Ni₈Co₁₅B₆ (space group Fm3̄m); r2SCAN meta-GGA; mass per unit volume: 8.45 g/cm^3; signed distance to the hull of all other phases (positive above): 31 meV per atom; cohesive energy Ec: 5.14 eV per atom; Fermi-level density of states: 0.51 per eV per atom
FeF₂ (space group C2/m); r2SCAN+U; mass per unit volume: 4.04 g/cm^3; signed distance to the hull of all other phases (positive above): 118 meV per atom [measured: FeF2 (rutile, P42/mnm): density = 4.28 g/cm³]
Zn₂Ti₃B₅ (space group R3̄m); DFT (PBE); mass per unit volume: 5.17 g/cm^3; cohesive energy Ec: 5.74 eV per atom; Fermi-level density of states: 0.25 per eV per atom
In₂Au₄Y₃ (space group Amm2); r2SCAN meta-GGA; mass per unit volume: 10.62 g/cm^3; signed distance to the hull of all other phases (positive above): 17 meV per atom; cohesive energy Ec: 4.30 eV per atom; Fermi-level density of states: 0.59 per eV per atom